crystal & space group & method & result \\
\hline
Rb₃VCl₆ & C2/c & hybrid DFT (HSE06) & max. abs. magnetic moment per V atom (within atomic spheres) 1.76 μ_B \\
BaSr₂In₉ & R-3m & DFT (r2SCAN) & plasma frequency 4.44 eV; root mean square (RMS) electron velocity on the Fermi surface 6.58 ×10⁵ m/s; electrical resistivity times electron MFP 17.5 ×10⁻¹⁶ Ω m²; ħω_p,min 4.43 eV; Drude plasma energy (maximum over directions) 4.47 eV; figure of merit ρλ along the optimal transport axis 17.0 ×10⁻¹⁶ Ω m² \\